Computed values

ZnNiSi2O6 [C2/c]
functional: hybrid DFT (HSE06)
computed smallest valence-to-conduction band separation at the same k-point: 5.27 eV